r²SCAN+rVV10 run on a single Rh adatom on bare NiSi(010), in the setting Pnma, whose b is the shortest axis (remark: the thin slab distorts; the surface is metastable, as it has a lower form) finished: shortest distance to an Si atom at the most stable adsorption site = 2.31 Å, vertical distance above the outermost atom of the clean surface, at the minimum-energy site = 0.54 Å, Bader charge at the preferred adsorption site = -0.91 e, Hirshfeld spin moment (absolute value) of the adsorbed atom at its global-minimum adsorption site = 0.00 Bohr magnetons